Computed values

crystal	system	method	remark	result
pristine molybdenum (110) substrate	Cl atom (bonded to Al, and to Mo of the surface) of intact adsorbed AlCl3, adsorbate coverage of 0.89 per nm²	r2SCAN on r2SCAN+rVV10 geometries	at best metastable, as a reacted form is lower	Cl Bader charge (ground state) -0.77 e; Bader charge of Cl with the core hole (hole charge included) -0.12 e; adsorbate Bader electron gain in the core-hole state (overstates charge transfer) 0.69
amorphous HfO2 with 6.7 OH per nm²	Cl atom (bonded to Hf; accepting an H bond from O; one of 3 alike) of intact adsorbed HfCl4, coverage 0.84 per nm²	r2SCAN on r2SCAN+rVV10 geometries	one small patch, and a learned potential made the glass	Cl Bader charge (ground state) -0.67 e; Bader charge of Cl with the core hole (hole charge included) 0.06 e; adsorbate Bader electron gain in the core-hole state (overstates charge transfer) 0.16; highest minus lowest initial-state Cl 2p3/2 core-level shift (CLS) among like atoms 0.32 eV
pristine NiAl(110)	Cl atom (in Cl3MoO; bonded to Mo, and to Al of the surface; Cl-Mo 2.42 Å, Cl-surface Al 2.39 Å; one of 2 alike) of reacted MoOCl4 (split into Cl3MoO (on Al and Ni) and Cl (on Al and Ni)), adsorbate coverage of 1.08 per nm²	r2SCAN on r2SCAN+rVV10 geometries	other products may be lower	Cl Bader charge (ground state) -0.69 e; Bader charge of Cl with the core hole (hole charge included) -0.09 e; adsorbate Bader electron gain in the core-hole state (overstates charge transfer) 0.63; highest minus lowest initial-state Cl 2p3/2 core-level shift (CLS) among like atoms 0.09 eV
bare Cu(111)	Cl atom (bonded to 3 Cu of the surface) of adsorbed atomic Cl, coverage 1.14 per nm²	r2SCAN on r2SCAN+rVV10 geometries	-	Cl Bader charge (ground state) -0.54 e; Bader charge of Cl with the core hole (hole charge included) -0.04 e; adsorbate Bader electron gain in the core-hole state (overstates charge transfer) 0.49
dehydrated amorphous SiO2 with strained, exposed Si sites and 1.4 free OH/nm²	Cl atom (bonded to Si of the surface) of reacted HfCl4 (split into Cl3Hf (on O) and Cl (on Si)), adsorbate coverage of 0.69 per nm²	r2SCAN on r2SCAN+rVV10 geometries	one small patch, and a learned potential made the glass; the surface is metastable, as it has a lower form; other products may be lower	Cl Bader charge (ground state) -0.76 e; Bader charge of Cl with the core hole (hole charge included) 0.05 e; adsorbate Bader electron gain in the core-hole state (overstates charge transfer) 0.17
bare Si(100) p(2×2) surface with tilted dimers	Cl atom (in Cl2Zr; bonded to Zr; one of 2 alike) of reacted ZrCl4 (split into Cl2Zr (on Si) and 2 × Cl (on Si)), adsorbate coverage of 0.85 per nm²	r2SCAN on r2SCAN+rVV10 geometries	other products may be lower	Cl Bader charge (ground state) -0.58 e; Bader charge of Cl with the core hole (hole charge included) 0.09 e; adsorbate Bader electron gain in the core-hole state (overstates charge transfer) 0.45; highest minus lowest initial-state Cl 2p3/2 core-level shift (CLS) among like atoms 0.28 eV
pristine iridium (111) substrate	Cl atom (bonded to Mo) of intact adsorbed MoCl5, adsorbate coverage of 0.98 per nm²	r2SCAN on r2SCAN+rVV10 geometries	may be in another magnetic state	Cl Bader charge (ground state) -0.48 e
pristine ruthenium (0001) substrate	Cl atom (bonded to 3 Ru of the surface) of reacted AlCl3 (split into AlCl2 (on Ru) and Cl (on Ru)), adsorbate coverage of 0.99 per nm²	r2SCAN on r2SCAN+rVV10 geometries	other products may be lower	Cl Bader charge (ground state) -0.46 e; Bader charge of Cl with the core hole (hole charge included) -0.02 e; adsorbate Bader electron gain in the core-hole state (overstates charge transfer) 0.60
clean NiSi(010) (Pnma setting, b the shortest axis)	Cl atom (bonded to Al, and to Si of the surface) of intact adsorbed AlMe2Cl, adsorbate coverage of 0.89 per nm²	r2SCAN on r2SCAN+rVV10 geometries	the thin slab distorts; the surface is metastable, as it has a lower form; at best metastable, as a reacted form is lower	Cl Bader charge (ground state) -0.81 e; Bader charge of Cl with the core hole (hole charge included) -0.13 e; adsorbate Bader electron gain in the core-hole state (overstates charge transfer) 0.41
clean C54-TiSi2(001)	Cl atom (bonded to Si, and to Ti of the surface; one of 2 alike) of intact adsorbed SiHCl3, adsorbate coverage of 0.64 per nm²	r2SCAN on r2SCAN+rVV10 geometries	the thin slab distorts; the surface is metastable, as it has a lower form; at best metastable, as a reacted form is lower	Cl Bader charge (ground state) -0.77 e; Bader charge of Cl with the core hole (hole charge included) -0.17 e; adsorbate Bader electron gain in the core-hole state (overstates charge transfer) 0.69
pristine tungsten (110) substrate	Cl atom (bonded to 3 W of the surface; one of 2 alike) of the adsorbed product of the step MoO2Cl* → MoO2* + Cl* (earlier: MoO2Cl2 dissociates at its bond to Cl), adsorbate coverage of 0.88 per nm²	r2SCAN on r2SCAN+rVV10 geometries	the product may have lower forms	Cl Bader charge (ground state) -0.62 e; Bader charge of Cl with the core hole (hole charge included) -0.11 e; adsorbate Bader electron gain in the core-hole state (overstates charge transfer) 0.54; highest minus lowest initial-state Cl 2p3/2 core-level shift (CLS) among like atoms 0.09 eV
bare β-Si3N4(0001)	Cl atom (bonded to Si of the surface) of reacted SiCl4 (split into Cl3Si (on N and Si) and Cl (on Si)), coverage 0.67 per nm²	r2SCAN on r2SCAN+rVV10 geometries	the surface is metastable, as it has a lower form; other products may be lower	Cl Bader charge (ground state) -0.74 e; Bader charge of Cl with the core hole (hole charge included) 0.01 e; adsorbate Bader electron gain in the core-hole state (overstates charge transfer) 0.21
OH-terminated amorphous InGaZnO4 (6.9 OH nm⁻²)	Cl atom (bonded to Ta, and to Zn of the surface) of intact adsorbed TaCl5, adsorbate coverage of 0.86 per nm²	r2SCAN on r2SCAN+rVV10 geometries	one small patch, and a learned potential made the glass; the surface is metastable, as it has a lower form; at best metastable, as a reacted form is lower; a bond of the surface opens	Cl Bader charge (ground state) -0.65 e; Bader charge of Cl with the core hole (hole charge included) 0.01 e; adsorbate Bader electron gain in the core-hole state (overstates charge transfer) 0.20
alpha-Al2O3	Cl_O–Cl_O center, charge 0, atom: Cl with 3 Al at 2.12 to 2.30 Å, 1 Cl at 2.66 Å and 4 O at 2.67 to 2.72 Å, part of the defect	r²SCAN	leaves out electrons in basins with no nucleus	net Bader charge on Cl in the ground state -0.87 e
Si0.5Ge0.5(100)-(2×1):H with one H per dimer atom	Cl atom (bonded to Si of the surface) of reacted GeCl4 (split into Cl3Ge (on Ge) and Cl (on Si)), adsorbate coverage of 0.82 per nm²	r2SCAN on r2SCAN+rVV10 geometries	one random arrangement of the alloy; other products may be lower	Cl Bader charge (ground state) -0.76 e; Bader charge of Cl with the core hole (hole charge included) -0.04 e; adsorbate Bader electron gain in the core-hole state (overstates charge transfer) 0.22